Simulation summary

Compound	Symmetry	Method	Result
FeCo7	Fm-3m	r²SCAN	lattice constant a 7.046 Å; density 8.892 g/cm³; mean distance to the nearest neighbour 2.491 Å; shortest distance from Co to another atom 2.491 Å
IrCuZnGa	#119	r²SCAN	lattice constant a 3.821 Å; lattice constant c 7.305 Å; density 12.17 g/cm³; mean distance to the nearest neighbour 2.643 Å